{"formula": "an N vacancy near the interface of Al2O3 on Al0.25Ga0.75N(0001)", "case": "0.9 Å into the Al0.25Ga0.75N from interface 2, the N face, (000-1), of Al0.25Ga0.75N against Al2O3, at a site bonded to 1 Al + 3 Ga", "xc": "r2SCAN meta-GGA", "remark": "one site in one model; the defect moves or rebonds away from this site; includes a wider rearrangement of the stack; not converged with the cell's size; the same calculation in HSE06 missed its lab check", "E(+3/+1) − E_V, with E_V of Al₀.₂₅Ga₀.₇₅N [eV]": 0.58}
{"formula": "•N≡Si2Ga dangling bond with an added H, near the interface of Si₃N₄ on polar-face Al₀.₂₅Ga₀.₇₅N", "case": "1.1 Å into the a-Si₃N₄ layer from interface 1 with the (0001) metal face of Al₀.₂₅Ga₀.₇₅N", "xc": "r2SCAN meta-GGA", "remark": "one site in one model; one charge is only metastable; the glass itself may hold the carrier; a lower structure may be missing; the carrier is trapped on other atoms nearby; the same calculation in HSE06 missed its lab check", "E(+1/0) − E_V, with E_V of Al₀.₂₅Ga₀.₇₅N [eV]": 0.42}
{"formula": "interstitial H near the interface of SiO₂ with Al₀.₂₅Ga₀.₇₅N of either polarity", "case": "SiO₂/Al₀.₂₅Ga₀.₇₅N(0001̄) (N face) interface 2, 4.8 Å into the Al₀.₂₅Ga₀.₇₅N, 1 N bonded at q = +1, 3 Al bonded at q = -1", "xc": "HISS", "remark": "one site in one model; a metastable level in HSE06; the same calculation in HSE06 missed its lab check", "E(+1/0) − E_V, with E_V of Al₀.₂₅Ga₀.₇₅N [eV]": 4.35, "E(0/-1) − E_V, with E_V of Al₀.₂₅Ga₀.₇₅N [eV]": 2.03}